With one-shot HSE06 on r2SCAN+rVV10 orbitals and geometries, we obtain for an unsupported (111) nanosheet comprising 8 cationic layers of m-ZrO2 (P21/c) (4 O replaced by 2 F apiece on each surface per 49 Å² cell) (remark: not checked against measurements) a surface energy γ (mean of both faces, relative to the crystal and free HF and H2O at 0 K) of -0.78 J m-2, an E_rel w.r.t. bulk monoclinic P21/c, HF(g) and H2O(g) at 0 K of -150.8 meV per cation, a surface reaction energy for HF on the bare film, per O swapped for 2 F with H2O eliminated (negative if downhill) of -1.561 eV and a change in ionization potential relative to the bare film (from the bulk VBM, averaged over both surfaces) of 2.56 eV.

With rev-vdW-DF2, we obtain for a (210) slab of orthorhombic HfSi (Pnma) (outer planes as cut: Si2/Hf2/Hf2/Si2 at depths of 0.0/0.2/0.7/0.8 Å, axes: 6.9 × 3.8 × 5.2 Å) (remark: not checked against measurements) a surface energy γ of 1.74 J m-2.

Calculations on an unsupported (-101) nanosheet comprising 5 cationic layers of m-HfO2 (P21/c) (pristine surface) with HSE06 on r2SCAN+rVV10 geometries (remark: not checked against measurements) yield a surface energy γ (mean of both faces) of 1.46 J m-2, a relative energy ΔE referenced to monoclinic P21/c bulk of 634.0 meV per cation and an absolute vacuum-level difference between the two surfaces of 0.00 eV.

With r2SCAN on r2SCAN+rVV10 geometries, we obtain for a T-phase (P42/nmc) Hf0.5Zr0.5O2 (001) film with 6 layers of metal ions and vacuum on both sides ((hkl) in the 3.6 × 3.6 × 5.2 Å cell setting, Hf/Zr ordered in alternate planes, 2×1 in-plane supercell, no adsorbates) (remark: not checked against measurements; it may have no barrier to the lower form; only metastable) a surface energy γ (mean of both faces) of 1.43 J m-2, a relative energy ΔE referenced to monoclinic P21/c bulk of 494.1 meV per cation and an absolute vacuum-level difference between the two surfaces of 0.00 eV.